| formula | space group | case | method | remark | result |
|---|---|---|---|---|---|
| MgCd2 | Fmmm | - | LDA | - | N(E) within ~0.4 eV of E$_{F}$ 0.372 states/eV per atom |
| MgCoO$_{3}$(0001) slab | No. 148 | 9.0 Å thick | HSE03 | - | IP 8.95 eV |
| ReOF2 | - | sheet | PBEsol | - | E$_{vac}$ − E$_{F}$ 6.94 eV |
| CdMn$_{2}$Br$_{6}$ | - | neutral V$_{Br}$ in a sheet, 36-atom supercell, elemental reference states | PBEsol | - | ΔE$_{f}$ 3.01 eV |
| Tl$_{2}$ReCl$_{6}$ | No. 225 | Cd$_{Tl}$, 1 out of 8 | MACE-MPA-0 (machine-learned potential) | not the ground state; doubtful: the cell's symmetry or starting geometry may have kept it from a lower structure | substitutional energy 1.69 eV |
| C54 TiGe$_{2}$(001) slab | No. 70 | 6.5 Å thick | LDA | doubtful: it includes the strain energy of another functional's geometry | surface energy γ 1.93 J/m2 |
| YbAl$_{2}$ | No. 227 | Si$_{Al}$, 1 out of 16 | MACE-MPA-0 (machine-learned potential) | - | substitutional energy -0.14 eV |
| TaRhP | Pnma | - | OFR2 | - | N(E) within ~0.4 eV of E$_{F}$ 0.574 states/eV per atom |
| La$_{3}$GaO(110) slab | No. 123 | 10.7 Å thick | PBEsol | - | N(E) within ~0.2 eV of E$_{F}$ 0.907 states/eV per atom |
| VPd$_{6}$Sb | No. 123 | neutral C$_{i}$, 32-atom supercell | HSEsol | - | N(E) within ~0.4 eV of E$_{F}$ 0.361 states/eV per atom; spin polarization near the Fermi level 23.45 %; cell spin magnetic moment 7.587 μB; largest local spin magnetic moment μ$_{spin}$ 2.013 μB |
| Pt$_{4}$Cu$_{5}$ | No. 139 | - | PBEsol | - | N(E) within ~0.4 eV of E$_{F}$ 0.770 states/eV per atom |
| BaCaRu3O10 | Cm | - | PBEsol | doubtful | formation enthalpy -1.59 eV/atom |
| CdHg$_{2}$S$_{3}$ | No. 119 | - | GW (G0W0@r2SCAN) | - | theoretical energy band gap 0.64 eV |
| LaAg$_{5}$Zn$_{7}$ | No. 5 | - | r2SCAN | - | mean atomic volume 17.6 Å3/atom |
| Hf$_{2}$ZrW$_{3}$N$_{6}$ | No. 143 | - | PBEsol | - | formation enthalpy -1.20 eV/atom |
| AgHS | No. 12 | - | r2SCAN | - | lattice constant a 7.616 Å; b-axis length 4.391 Å; length of lattice vector c 6.120 Å |
| WCo$_{5}$Pt$_{6}$ | No. 65 | - | PBEsol | - | formation enthalpy -0.12 eV/atom |
| ScAuIn | P-62m | neutral Au vacancy (next to 6 In and 3 Sc), 27-atom cell, from the pure elements | HSE06 | doubtful: it includes the strain energy of another functional's geometry | ΔE$_{f}$ 1.08 eV |
| CaO$_{4}$Cl$_{2}$ | No. 68 | 2D sheet, 1-layer slab | rVV10 | doubtful | reciprocal of the direction-averaged inverse hole effective mass 4.271 m_e |
| TlBi$_{2}$Cl$_{7}$ | No. 2 | neutral V$_{Cl}$ (site 5 of 7), 40-atom supercell, elemental reference states | PBEsol | - | ΔE$_{f}$ 2.73 eV |
| K$_{4}$NaAt$_{5}$(11$\bar{2}$0) slab | No. 166 | 5.0 Å thick | HSE06 | - | surface energy γ 0.13 J/m2 |
| Ta4NbMo2C7 | Cm | Mn substituting for Mo (site 1 of 2), 1 in 6 | MACE-MPA-0 (machine-learned potential) | - | substitutional energy 0.67 eV |
| Ca$_{8}$Bi$_{5}$S | No. 82 | Pb$_{Bi}$ (site 1 of 2), 1 out of 10 | LAK | doubtful: it includes the strain energy of another functional's geometry | substitutional energy 0.97 eV |
| Co2Pd3Ni3 | Cm | neutral Ni-on-Pd antisite (next to 4 Co, 5 Ni and 3 Pd), 24-atom cell, from the pure elements | r2SCAN | - | ΔE$_{f}$ 0.03 eV |